r²SCAN+D3 run on a-Te50As30Ge20 (remark: a learned potential made the glass) finished: calculated E_g (without band tails) = 1.08 eV
r²SCAN with HSE06's shift run on amorphous Si58Sr35Ba7 oxide (remark: a learned potential made the glass) finished: calculated optical gap E_opt from Tauc extrapolation = 5.97 eV, refractive index at a wavelength of 633 nm = 1.603
r²SCAN with HSE06's shift run on a-Ag5As6Se89 (at.%) (remark: a learned potential made the glass) finished: refractive index at a wavelength of 1550 nm = 2.985
r²SCAN with HSE06's shift run on a-Si33Se67 (at.%) (remark: a learned potential made the glass) finished: refractive index at a wavelength of 1550 nm = 2.096
a learned potential run on a-(SiO2)0.601(Y2O3)0.259(Al2O3)0.14 finished: mass per unit volume = 3.555 g/cm3, number density (ρ_N) = 74.70 atoms/nm³, average cation CN = 5.033
r²SCAN with HSE06's shift run on amorphous Ge35Sb26Se39 (remark: a learned potential made the glass; this method failed a lab check: Tauc gap, between like materials) finished: calculated optical gap E_opt from Tauc extrapolation = 0.533 eV
r²SCAN with HSE06's shift run on a-Zr0.54Hf0.38Ba0.08O1.28N0.43 (remark: a learned potential made the glass) finished: calculated optical gap E_opt from Tauc extrapolation = 3.51 eV, refractive index at a wavelength of 633 nm = 2.321
r2SCAN run on amorphous Si93O7 at 2.470 g/cm³ (remark: a learned potential made the glass) finished: static relative permittivity ε_r = 16.0
r²SCAN with HSE06's shift run on a-(Al2O3)0.481(SiO2)0.193(HfO2)0.178(SrO)0.148 (remark: a learned potential made the glass) finished: calculated optical gap E_opt from Tauc extrapolation = 5.99 eV, refractive index at a wavelength of 633 nm = 1.693
r2SCAN run on a-Sb35Se52S13 (at.%) (remark: a learned potential made the glass) finished: static relative permittivity ε_r = 26.6
r²SCAN with HSE06's shift run on amorphous Hf88Si12 oxide (remark: a learned potential made the glass) finished: calculated optical gap E_opt from Tauc extrapolation = 5.59 eV, refractive index at a wavelength of 633 nm = 2.027
r2SCAN run on a-(SiO2)0.76(B2O3)0.117(SrO)0.123 (remark: a learned potential made the glass) finished: static relative permittivity ε_r = 5.02
r2SCAN run on a-(In2O3)0.617(Ga2O3)0.122(SnO2)0.139(ZnO)0.122 (remark: a learned potential made the glass) finished: static relative permittivity ε_r = 16.1
r2SCAN run on a-SiO2–P2O5 (93 mol% SiO2, 7 mol% P2O5) (remark: a learned potential made the glass) finished: static relative permittivity ε_r = 3.94
r2SCAN run on a-Al0.63La0.37O0.88N0.41 (remark: a learned potential made the glass) finished: static relative permittivity ε_r = 16.3
r²SCAN+rVV10 run on a-Se90Sn10 (remark: a learned potential made the glass) finished: density (d) = 4.415 g/cm3, Young's modulus E = 13.6 GPa, mean coordination number = 2.21, average bond length = 2.439 Å, formation energy = -0.0127 eV/atom
r2SCAN run on a-(SiO2)0.833(La2O3)0.111(TiO2)0.056 (remark: a learned potential made the glass) finished: formation energy = -3.093 eV/atom
r²SCAN+rVV10 run on amorphous Sr40Ta38Hf22 oxide (remark: a learned potential made the glass) finished: density (d) = 6.858 g/cm3, Young's modulus E = 76.0 GPa, mean coordination of the cations = 6.27, average bond length = 2.275 Å, formation energy = -3.35 eV/atom
r²SCAN+rVV10 run on a-(Ta2O5)0.573(La2O3)0.245(SiO2)0.182 (remark: a learned potential made the glass) finished: density (d) = 6.841 g/cm3, Young's modulus E = 80.7 GPa, mean coordination of the cations = 5.99, average bond length = 2.137 Å, formation energy = -3.23 eV/atom
r²SCAN+rVV10 run on melt-quenched amorphous Si-Mg-O-N (cation ratio Si:Mg = 70:30, N/(N+O) = 0.44) (remark: a learned potential made the glass) finished: density (d) = 2.884 g/cm3, Young's modulus E = 164 GPa, mean coordination of the cations = 4.26, average bond length = 1.829 Å, formation energy = -2.10 eV/atom
r2SCAN run on amorphous Hf67Ti27Zn6 oxide (remark: a learned potential made the glass) finished: static relative permittivity ε_r = 20.9
r²SCAN with HSE06's shift run on a-Al2O3–HfO2–BaO (72.4 mol% Al2O3, 19 mol% HfO2, 8.6 mol% BaO) (remark: a learned potential made the glass) finished: calculated optical gap E_opt from Tauc extrapolation = 5.95 eV, refractive index at a wavelength of 633 nm = 1.732
r²SCAN with HSE06's shift run on amorphous Si36N28C20H16 at 2.019 g/cm³ (remark: a learned potential made the glass; this method failed a lab check: refractive index) finished: refractive index at a wavelength of 633 nm = 1.977
r2SCAN run on Co56Zr20B24 amorphous alloy (at.%) (remark: a learned potential made the glass) finished: density (d) = 7.659 g/cm3, mean coordination number = 11.6, average bond length = 2.525 Å, formation energy = -0.169 eV/atom
r²SCAN+rVV10 run on amorphous Si67N33 at 2.512 g/cm³ (remark: a learned potential made the glass) finished: Young's modulus E = 156 GPa, mean coordination number = 3.62, average bond length = 2.042 Å, formation energy = -0.431 eV/atom, pressure = -3.3 GPa
r²SCAN+rVV10 run on a-Si10Se76S14 (at.%) (remark: a learned potential made the glass) finished: density (d) = 3.660 g/cm3, Young's modulus E = 11.2 GPa, mean coordination number = 2.20, average bond length = 2.295 Å, formation energy = -0.0821 eV/atom
r²SCAN+rVV10 run on amorphous Si60Al28Mg6P6 oxide (remark: a learned potential made the glass) finished: density (d) = 2.342 g/cm3, Young's modulus E = 72.6 GPa, mean coordination of the cations = 4.10, average bond length = 1.686 Å, formation energy = -2.96 eV/atom
r²SCAN+rVV10 run on a-(Ga2O3)0.29(SnO2)0.452(ZnO)0.258 (remark: a learned potential made the glass) finished: density (d) = 6.023 g/cm3, Young's modulus E = 125 GPa, mean coordination of the cations = 5.11, average bond length = 1.993 Å, formation energy = -1.83 eV/atom
r2SCAN run on amorphous Ge48Se46S6 (remark: a learned potential made the glass) finished: static relative permittivity ε_r = 19.1
r²SCAN with HSE06's shift run on a-(SiO2)0.773(ZrO2)0.196(P2O5)0.031 (remark: a learned potential made the glass) finished: calculated optical gap E_opt from Tauc extrapolation = 6.06 eV, refractive index at a wavelength of 633 nm = 1.566
r2SCAN run on a-(Ta2O5)0.399(HfO2)0.601 (remark: a learned potential made the glass) finished: static relative permittivity ε_r = 17.1
r²SCAN+rVV10 run on amorphous Al54Hf37La9 oxynitride with 15% N (remark: a learned potential made the glass) finished: density (d) = 6.302 g/cm3, Young's modulus E = 147 GPa, mean coordination of the cations = 5.30, average bond length = 2.038 Å, formation energy = -3.14 eV/atom